- RhCl(CO)₂* on Al/Rh-terminated RhAl(110) precovered with 4.0 C₂H₅/nm², A = 1.01 nm²: rev-vdW-DF2 minimum adsorbate–surface Rh–Al distance 2.47 Å, minimum Rh-Rh bond length between adsorbate and surface 2.80 Å, minimum adsorbate–surface C–Rh distance 2.01 Å, minimum adsorbate–surface Cl–Rh distance 2.47 Å, longest Rh-C bond length in the adsorbate 2.01 Å, longest C-O bond length in the adsorbate 1.19 Å